DFT results

Ga$_{2}$TlSc$_{5}$ (space group #140); r2SCAN meta-GGA; density: 5.41 g/cm³; energy above competing phases: -3 meV/atom; cohesive energy: 4.03 eV/atom; states at Fermi level: 0.53 per eV per atom
Ga$_{8}$SbAs$_{7}$ (space group #216), point defect $\mathrm{O_{i}}$; the study of a defect (r2SCAN, against HSE06's band edges); defect's formation energy in mid-gap, under the growth that favours it: 2.18 eV; interstitial's formation energy in mid-gap, from its element: -0.98 eV
MgAg$_{2}$GeO$_{4}$ (space group #7); r2SCAN+rVV10; density: 5.76 g/cm³; energy above competing phases: 54 meV/atom; cohesive energy: 4.46 eV/atom
Ir$_{4}$Ge$_{5}$ (space group #116); r2SCAN meta-GGA; calculated least direct gap: 0.33 eV
AlPt$_{2}$Mg$_{4}$Si (space group #187); r2SCAN meta-GGA; formation energy: -0.72 eV/atom
barite-type BaSeO$_{4}$; r2SCAN+rVV10; shear modulus: 20 GPa; Young's modulus: 53 GPa
GeVO$_{5}$P (space group #2); r2SCAN+U; density: 3.91 g/cm³; energy above competing phases: 45 meV/atom
HfLa$_{3}$Sb$_{5}$ (space group #193); r2SCAN+rVV10; energy of the cheapest swap of two unlike atoms: 3.06 eV
Na$_{2}$RbP (space group #59); an optimally tuned hybrid (PBE-based); tuned share of exact exchange at short range: 29.2 %; spread of the Wannier function that it's tuned on: 3.63 Å²
Hf$_{4}$GeSb$_{7}$ (space group #6); r2SCAN meta-GGA; formation energy: -0.48 eV/atom
GaCaP (space group #129), elements: metals; r2SCAN meta-GGA; energy of the cheapest swap of two unlike atoms: 0.87 eV
Cs2Co3S4 (space group Ibam), (001) surface; the study of adsorption in BEEF-vdW (on RPBE's structures); spread of the adsorption energy of H over BEEF-vdW's ensemble: 0.27 eV